formula & symmetry & method & remark & ΔHf [eV atom⁻¹] & experiment \\
\hline
orthorhombic Br1 F3 Sn2 & #63 & r²SCAN+rVV10 & - & -2.1 & - \\
orthorhombic Al4 Nb1 Ta3 V4 & #25 & SevenNet-0 (machine-learned potential) & doubtful: it relaxed to a cell whose proportions differ from the given one's by over 8% & -0.2 & - \\
monoclinic Ba1 Nb1 O6 Sc1 Sr1 & #8 & DFT (LDA) & doubtful: it includes the strain energy of another functional's geometry & -3.6 & - \\
rhombohedral Hf2 Ru1 Ti2 & #166 & SCAN+rVV10 & - & -0.4 & - \\
tetragonal Co2 Si2 Zn1 & #127 & LAK & doubtful: it includes the strain energy of another functional's geometry & 0.0 & - \\
orthorhombic Al1 Co4 Ni2 Pt2 Si3 & #42 & DFT-PBEsol & - & -0.3 & - \\
rhombohedral Cr1 N1 Y2 & #166 & rSCAN & - & -0.7 & - \\
monoclinic As2 Ga1 In3 N2 & #8 & DFT (LDA) & doubtful: it includes the strain energy of another functional's geometry & -0.1 & - \\
cubic In1 Ru2 Ta1 & #225 & RPA@r²SCAN & - & -0.4 & - \\
rhombohedral ordered In₀.₆₂₅Ga₀.₃₇₅As & #160 & PET-OMAD-S (machine-learned potential) & - & -0.2 & - \\
monoclinic Ge1 La2 Mg1 O6 & #12 & rVV10 & doubtful: it includes the strain energy of another functional's geometry & -3.0 & - \\
triclinic Al1 Cu2 In1 S1 Se3 & #1 & DFT (LDA) & doubtful: it includes the strain energy of another functional's geometry & -0.5 & - \\
rhombohedral In1 La1 Ni2 & #166 & DFT-PBEsol & - & -0.4 & - \\
KNaAg2Se2 & P-3m1 & DFT (LDA) & doubtful: it includes the strain energy of another functional's geometry & -0.6 & - \\
rocksalt InSe & #225 & PET-MAD-S 1.6 (machine-learned potential) & - & -0.6 & InSe (phase not stated): formation enthalpy -28.2 kcal/mol, or -0.611 eV/atom (298 K, combustion calorimetry) \\
tetragonal Ca1 In1 O1 Y2 & #123 & SevenNet-0 (machine-learned potential) & - & -1.5 & - \\